Relaxed structures from a DFT study of the reaction Se-Se + H2 → Se-H + H-Se of one molecule with one Se-Se bond in amorphous As2Se3

They can include metastable forms, forms that only their symmetry keeps from distorting, and reference structures, such as a clean host or a free molecule. Many lattices were held, and may come from another functional. Learned potentials proposed many of the starting structures, and made any amorphous part.

A cell of the film with the gas or its products, at a minimum along the reaction's path (42 As, 2 H and 63 Se atoms), relaxed in r2SCAN+rVV10:
107
Lattice="14.9012 -0.2211 -0.0206 -0.2177 14.3998 -0.0265 -0.032 -0.0269 14.0221" pbc="T T T"
Se 4.991 13.281 -0.023
As 11.006 9.709 0.092
Se 1.75 12.167 0.337
As 5.726 6.015 0.405
As 12.372 3.508 0.517
As 4.643 1.295 0.746
As 2.135 4.29 0.945
As 1.119 0.716 1.132
As 9.389 5.277 1.227
Se 1.308 6.543 1.465
Se 6.322 10.646 1.818
Se 13.552 11.956 1.92
Se 0.591 2.945 2.16
Se 8.414 2.312 2.288
Se 4.167 3.835 2.306
Se 9.487 7.464 2.27
As 3.966 10.423 2.37
As 8.682 12.541 2.482
Se 3.443 0.127 2.819
As 7.135 7.426 2.767
Se 10.821 13.751 2.767
As -0.134 10.285 2.884
As 6.682 0.86 3.035
Se 12.656 8.923 3.004
As 10.557 2.619 3.435
Se 4.054 8.242 3.418
As 13.21 6.589 3.454
Se 0.705 6.927 3.712
Se 9.295 10.573 3.788
As 7.068 9.667 3.891
As 3.447 2.184 4.01
Se 14.743 0.181 4.284
Se 7.407 13.466 4.279
Se 13.517 3.51 4.587
Se 3.846 11.466 4.554
As 7.235 5.847 4.747
Se 10.807 0.602 4.766
Se 5.689 1.949 4.943
As 13.206 12.659 4.955
Se 9.963 4.252 5.087
Se 0.154 11.31 5.061
Se 5.007 6.131 5.572
As 4.271 9.329 5.62
Se 12.711 6.744 5.81
As 13.824 1.565 5.983
Se 8.568 7.451 6.038
As 12.113 4.478 6.251
Se 11.87 9.865 6.363
Se 2.009 9.092 6.454
Se 1.162 2.328 6.852
As 4.922 4.138 7.032
Se 2.023 5.466 7.037
As 8.505 0.93 7.142
Se 2.414 13.454 7.069
Se 13.132 13.226 7.32
Se 7.297 3.855 7.418
Se 9.18 13.09 7.536
Se 5.692 11.752 7.606
As 7.16 7.905 7.942
As 13.429 10.857 7.906
Se 10.324 2.227 8.055
As 0.486 4.103 8.321
As 2.256 7.551 8.294
As 10.775 8.926 8.338
Se 8.531 9.822 8.445
As 1.311 0.126 8.787
As 3.952 12.807 8.81
Se -0.056 7.77 8.915
Se 6.995 0.711 9.045
As 7.401 12.778 9.093
Se 4.702 5.09 9.226
Se 11.718 10.684 9.646
Se 3.08 1.596 9.652
As 6.992 4.532 9.749
As 2.63 10.891 9.67
Se 8.106 6.672 9.783
Se 13.219 1.405 9.992
As 10.834 0.993 10.068
Se 1.565 3.243 10.341
Se 0.917 12.451 10.309
As 12.858 3.673 10.808
As 0.464 8.561 11.159
H 13.409 10.345 11.323
As 10.481 3.054 11.484
As 4.039 7.367 11.713
H 14.007 10.608 11.693
Se 4.027 10.873 11.678
As 9.294 12.044 11.739
Se 13.223 7.493 11.805
Se 1.723 6.706 12.042
As 6.416 -0.069 12.078
Se 9.919 8.731 12.18
Se 4.683 5.123 12.329
As 2.987 12.947 12.488
Se 8.073 10.112 12.605
Se 6.277 2.129 12.851
Se 14.059 3.633 12.871
Se 8.356 13.873 13.008
Se 11.133 12.046 13.339
Se 2.578 1.505 13.432
Se 7.832 5.581 13.414
Se 14.152 0.115 13.489
Se 10.914 1.863 13.5
As 14.278 12.166 13.623
Se 11.239 5.497 13.787
Se 4.981 8.241 13.77
Se 13.126 8.52 13.944

A cell of the film after the reaction (42 As, 2 H and 63 Se atoms), relaxed in r2SCAN+rVV10:
107
Lattice="14.9012 -0.2211 -0.0206 -0.2177 14.3998 -0.0265 -0.032 -0.0269 14.0221" pbc="T T T"
As 11.124 9.885 0.088
As 5.686 6.113 0.34
As 12.341 3.656 0.388
Se 1.634 12.245 0.359
H 13.488 8.388 0.458
As 4.59 1.356 0.713
As 2.107 4.331 0.913
As 9.396 5.456 1.103
As 1.062 0.793 1.196
Se 1.33 6.597 1.443
Se 6.352 10.789 1.709
Se 13.463 11.909 1.88
Se 0.561 3.042 2.179
Se 9.538 7.594 2.206
Se 8.484 2.518 2.32
Se 4.161 3.896 2.257
As 8.753 12.723 2.338
As 4.02 10.631 2.388
As 7.196 7.588 2.744
Se 10.904 13.9 2.678
Se 3.522 0.192 2.807
As 14.725 10.017 2.781
As 6.738 1.042 2.967
Se 12.654 8.819 2.984
Se 4.12 8.42 3.365
As 10.656 2.721 3.451
As 13.29 6.528 3.469
Se 9.409 10.749 3.602
Se 0.783 6.957 3.705
As 7.176 9.865 3.78
As 3.485 2.266 3.989
Se 7.453 13.605 4.148
Se 14.839 0.161 4.341
Se 4.057 11.623 4.593
Se 10.888 0.664 4.729
Se 13.622 3.523 4.663
As 7.411 6.109 4.779
Se 5.738 2.081 4.904
Se 0.187 11.244 4.984
As 13.27 12.632 4.957
Se 10.076 4.321 5.123
Se 5.157 6.269 5.561
As 4.55 9.452 5.558
Se 12.793 6.749 5.81
As 13.89 1.551 6.023
Se 8.686 7.775 6.056
As 12.208 4.5 6.319
Se 2.325 9.211 6.46
Se 11.925 9.872 6.563
Se 1.234 2.301 6.921
As 8.529 0.989 7.007
As 5.087 4.264 7.005
Se 2.277 5.454 6.973
Se 2.299 13.373 7.145
Se 13.177 13.205 7.328
Se 7.477 3.965 7.385
Se 9.042 13.079 7.396
Se 5.59 11.638 7.799
Se 10.412 2.154 8.015
As 13.631 10.869 7.95
As 7.354 8.098 8.051
As 2.505 7.58 8.214
As 0.681 4.188 8.311
Se 0.141 7.764 8.431
As 10.944 9.006 8.602
Se 8.702 9.984 8.717
As 1.24 0.137 8.838
Se 6.92 0.819 8.833
As 3.807 12.72 8.914
As 7.34 12.899 9.051
Se 4.883 5.182 9.214
Se 3.099 1.504 9.709
As 7.178 4.608 9.706
Se 8.339 6.726 9.765
As 2.45 10.832 9.776
Se 12.176 10.636 9.899
As 10.445 0.939 10.107
Se 1.701 3.266 10.343
Se 0.737 12.404 10.388
Se 12.805 0.625 10.47
Se 12.924 6.605 10.514
As 12.903 3.065 10.641
As -0.044 8.234 10.806
As 10.486 3.146 11.328
H 12.242 7.131 11.714
As 3.807 7.426 11.706
Se 3.869 10.86 11.761
As 9.229 12.134 11.786
Se 1.471 6.631 11.879
As 6.326 0.054 11.985
Se 9.906 8.941 12.209
Se 4.552 5.215 12.332
As 2.874 12.984 12.496
Se 6.188 2.24 12.748
Se 14.01 3.558 12.712
Se 8.017 10.232 12.686
Se 8.268 14.035 12.94
Se 7.812 5.841 13.305
Se 13.273 9.182 13.261
Se 2.493 1.547 13.449
Se 10.694 2.14 13.487
Se 11.01 12.224 13.472
Se 14.066 0.25 13.639
As 14.195 12.272 13.583
Se 11.314 5.767 13.768
Se 4.774 8.302 13.759
Se 4.895 13.33 13.921
